{"formula": "Li–O in 400 nm of Ga20In16N36, doped to 1.6e17 cm⁻³", "xc": "drift-diffusion with HSE06 capture coefficients and PBE+U band edges corrected to HSE06", "Voc [V]": 1.26}
{"formula": "Hg defect in 3e16 cm⁻³ doped Ga19In17N36 of thickness 1000 nm", "xc": "drift-diffusion with HSE06 capture coefficients and PBE+U band edges corrected to HSE06", "Voc [V]": 1.34}
{"formula": "Sr impurity in 1000-nm-thick Ga21In15N36 with a doping density of 1 × 10¹⁸ cm⁻³", "xc": "drift-diffusion with HSE06 capture coefficients and PBE+U band edges corrected to HSE06", "Voc [V]": 1.38}